Computed values

compound; symmetry; case; experimental value; functional; remark; result
Ba2ZrO3; Immm; -; -; r2SCAN; -; net magnetization 0.0 Bohr magnetons per atom
AgY4; I4/m; -; -; r2SCAN; -; "theoretical density 5.18 g/cc; formation energy with respect to competing phases 46 meV/atom; cohesive energy Ec 3.96 eV per atom; DOS at EF 0.97 per eV per atom"
GdMnAl4; Pmma; (211) surface; -; r2SCAN; -; E_vac − EF 4.1 eV
Cu2S3SiTeZn; P1; -; -; HSE06+D3; -; net magnetization 0.0 Bohr magnetons per atom
La2NiY; Pnma; -; -; r2SCAN; -; volume per atom 29 Å³/atom
CNNaS; Pnma; -; -; r2SCAN+rVV10; -; calculated electronic band gap 4.5 eV
BaO4W-II; -; -; BaO4W (I41/a): formation enthalpy -402 kcal/mol, or -2.91 eV/atom (298 K); r2SCAN+rVV10; -; E_f -2.9 eV per atom
BaRbS4V; P2_1/m; -; -; r2SCAN+rVV10; -; E_f -1.6 eV per atom
GaHfRh; Pnma; -; -; r2SCAN; -; bulk modulus 165 GPa
C2Hf2Ta; C2/c; -; -; r2SCAN; -; E_f -0.8 eV per atom
CoP3; Im-3; interstitial N; -; r2SCAN; with the framework broken; binding energy Eb of one inserted N atom -2.15 eV
Bi2O7Si2; C2/m; -; -; HSE06; -; calculated electronic band gap 3.5 eV
Cu2O5V (10-2) surface; P2_1/c; -; -; r2SCAN+U+rVV10; -; surface energy σ 0.6 J/m²
In2TeSe4; P1; no spin; -; r2SCAN; -; E_f -0.4 eV per atom
Ho2MgGe2; P4/mbm; (310) surface; -; r2SCAN; -; surface energy σ 1.3 J/m²
HfN3Zr2; P-3m1; dilute solid solution of tin; -; r2SCAN; -; "enthalpy of solution of Sn 3.57 eV; E_sol(Sn) at the solubility limit 3.57 eV; lattice volume change per dissolved tin atom 3.5 Å3"
HfGa26As27; F-43m; -; -; r2SCAN; -; "theoretical density 5.37 g/cc; formation energy with respect to competing phases 47 meV/atom; cohesive energy Ec 3.35 eV per atom; DOS at EF 0.11 per eV per atom"
FeO12P3TiZn; R3c; -; -; r2SCAN+U; -; "theoretical density 3.48 g/cc; formation energy with respect to competing phases 9 meV/atom"
B6LaMn2; Immm; -; -; r2SCAN; -; net magnetization 0.0 Bohr magnetons per atom
Sc3AgN; Imma; (130) surface; -; r2SCAN; -; E_vac − EF 3.0 eV
C16PtTa8Ti7; P-1; -; -; r2SCAN; -; bulk modulus 293 GPa
CaInI3; Cmcm; -; -; r2SCAN; -; volume per atom 40 Å³/atom
Hf4ZnN2; Cmcm; -; -; r2SCAN; -; calculated electronic band gap 0.0 eV
F6TiZn; R-3; -; -; r2SCAN; -; bulk modulus 20 GPa